First-principles data

germanium-I, substitutional Mo dopant (Mo_Ge), with the pure elements as reservoirs | r2SCAN with HSE06 band edges (remark: an unsure finite-size correction; not checked against measurements) | formation energy with the Fermi level at midgap: 2.58 eV | most stable charge state with the Fermi level at midgap: 0.00 e
zinc-blende GaSb (F-43m), Ge on Ga's site, with the pure elements as reservoirs | rev-vdW-DF2 with HSE06 band edges (remark: an unsure finite-size correction; not checked against measurements) | formation energy with the Fermi level at midgap: 0.86 eV | most stable charge state with the Fermi level at midgap: 1 e
B-ditantalum pentoxide (C2/c), Si at the O position (Si_O), on the 4e site with 2 Ta neighbours at a mean 1.91 Å, with the pure elements as reservoirs | r2SCAN with HSE06 band edges (remark: a lower state may be missing; an unsure finite-size correction; not checked against measurements) | formation energy with the Fermi level at midgap: -1.48 eV | most stable charge state with the Fermi level at midgap: 6 e
2H-moly disulfide (P63/mmc), B in an interstitial position (B_i), with the pure elements as reservoirs | r2SCAN+rVV10 with HSE06 band edges (remark: a lower state may be missing; not checked against measurements) | formation energy with the Fermi level at midgap: 3.40 eV | most stable charge state with the Fermi level at midgap: -1 e
anosovite-type tritantalum pentanitride, O in an interstitial position (O_i), with the pure elements as reservoirs | r2SCAN with HSE06 band edges (remark: a lower state may be missing; not checked against measurements) | formation energy with the Fermi level at midgap: -0.72 eV | most stable charge state with the Fermi level at midgap: 0.00 e
ordered Hf0.5Zr0.5O2 (Cmmm), Al at the Zr position (Al_Zr), with the pure elements as reservoirs | rev-vdW-DF2 with HSE06 band edges (remark: not checked against measurements) | formation energy with the Fermi level at midgap: 2.51 eV | most stable charge state with the Fermi level at midgap: -1 e
monoclinic ZrO2 (P21/c), interstitial Ta, with the pure elements as reservoirs | rev-vdW-DF2 with HSE06 band edges (remark: a lower state may be missing; an unsure finite-size correction; not checked against measurements) | formation energy with the Fermi level at midgap: 1.67 eV | most stable charge state with the Fermi level at midgap: 4 e
ordered Ga0.125Al0.875N (Cm), Hf at the Al position (Hf_Al), an ordered alloy, on the 4b site with 4 N neighbours at a mean 1.89 Å, with the pure elements as reservoirs | HSE06 (remark: a lower state may be missing; a hybrid suits this metal reservoir poorly; not checked against measurements) | formation energy with the Fermi level at midgap: 0.55 eV | most stable charge state with the Fermi level at midgap: 1 e | E_f(q = +1, EF = E_VBM): -2.06 eV | E_f(q = 0, EF = E_VBM): 2.69 eV | E_f(q = -2, EF = E_VBM): 13.13 eV